First-principles data

Calculations on the gas-phase dissociative ionization e⁻ + LaHCl2 → LaHCl⁺ + Cl + 2 e⁻ with CCSD(T)//ωB97X-D3(BJ) (remark: not checked against measurements) yield a 0 K thermochemical threshold energy of 11.06 eV.
With transition-state theory on ωB97M-V//r2SCAN+rVV10, we obtain for the reaction [C2H3O2]* + HfI4 → I* + [C2H3O2]HfI3 at a full inhibitor layer of acetic acid (bound by AcOH + OH* → C2H3O2* + H2O; 3.4 per nm²), less one molecule per cell, on amorphous SiO2 with 4.1 OH per nm² (1.45 nm² cell, gas at 10 Pa) (remark: not checked against measurements; one patch of a glass that a learned potential made; the slab has a lower form; with estimated vibrations) a base-10 logarithm of the per-site net rate in s⁻¹ at 150 °C, assuming no competing reactions of -7.5, a base-10 logarithm of the per-site net rate in s⁻¹ at 250 °C, assuming no competing reactions of -3.6 and a base-10 logarithm of the per-site net rate in s⁻¹ at 350 °C, assuming no competing reactions of -2.1.
With r2SCAN, we obtain for Si_Hf-Ta_Hf in monoclinic hafnium oxide (P2_1/c, monoclinic) (charge +1, C1 symmetry, local vibrational mode: the 2nd highest of 2, mainly a stretch of O-Si) (remark: may lie within the host's longitudinal optical band) a modal KE fraction (O neighbour, 1.66 Å from defect Si) of 0.59, a fractional contribution of the defect's silicon atom to the kinetic energy of the mode of 0.24 and a modal KE fraction (O neighbour, 1.72 Å from defect Si) of 0.04.
With HSE06, we obtain for interstitial Ta in rhombohedral YOF (R-3m) (remark: a lower state may be missing; a further charge may be stable; this method missed its lab check) a highest thermodynamically stable charge state of 5 e and a lower end of the stable charge-state range of 0.00 e.